Compound; Space group; Functional; Result
K2NbBr4F2; C2/m; r2SCAN+rVV10; volume 26.7 Å³ per atom
ZrPdCu4; F-43m; DFT (r2SCAN); "unscreened plasma energy of free electrons 2.98 eV; lowest plasmon 9.53 eV; plasmonic quality −ε1/ε2 at 633 nm 0.00; sunlight absorbed by an opaque piece 41 %; daylight through a 10 nm film 20 %; mean interband ε2 from 800 to 2500 nm 42"
Na3Sr2WO6; C2/m; r2SCAN+U; "mean field temperature 7.2 K; Curie Weiss temperature -7.7 K; magnon bandwidth 3.9 meV; fastest magnon speed 3.9 km/s; slowest magnon speed 0.28 km/s"
ZnNi3B4O10; P1; r2SCAN+U; mean electron mass 14.00 electron masses
Na3Br2Cl; Immm; r2SCAN+rVV10; "field gradient Vzz (Br) -0.81 ×10²¹ V/m²; field gradient's asymmetry (Br) 0.73; quadrupole coupling size (Br) 6.04 MHz; highest NQR line (Br) 3.28 MHz; field gradient Vzz (Cl) 0.65 ×10²¹ V/m²; field gradient's asymmetry (Cl) 0.69"
InTe2O5F; C2221; DFT (r2SCAN); "shear modulus 33.7 GPa; Young's modulus 79.9 GPa; Poisson ratio 0.18; density 5.86 g/cm³; hydrostatic bulk modulus 40.9 GPa; universal anisotropy index 0.31"
AgSiF5; C2/c; hybrid DFT (HSE06); "computed least direct gap 5.36 eV; computed band gap with spin-orbit coupling 5.18 eV; computed least direct gap with spin-orbit coupling 5.21 eV"
MgZn2Ga3; Cmmm; DFT (r2SCAN); "interband ε2 (0.5 eV) 104; interband ε2 (0.75 eV) 90; interband ε2 (1 eV) 53; interband ε2 (1.25 eV) 48; interband ε2 (1.5 eV) 40; interband ε2 (2 eV) 27"
AuNpCl6; P-1; r2SCAN+rVV10 shifted to the HSE06 gap; "refractive index at long wavelengths 2.11; electronic permittivity 4.44; refractive index at 589 nm 2.37; birefringence at long wavelengths 0.244; birefringence at 589 nm 0.477; onset of direct absorption at 1 per μm 1.98 eV"
CoIr2Te6; C2/m; DFT (r2SCAN); "field gradient Vzz (Co) 1.62 ×10²¹ V/m²; field gradient's asymmetry (Co) 0.55; quadrupole coupling size (Co) 16.4 MHz; highest NQR line (Co) 3.40 MHz"
Ba2PtSn; P21/m; DFT (r2SCAN); "reflectance (450 nm) 38 %; reflectance (550 nm) 39 %; reflectance (633 nm) 39 %; reflectance (650 nm) 41 %"
Fr2LiBiBr6; Fm-3m; r2SCAN+rVV10; "nearest neighbours (Li–Br) 2.72 Å; nearest neighbours (Bi–Br) 2.84 Å; nearest neighbours (Fr–Br) 3.93 Å"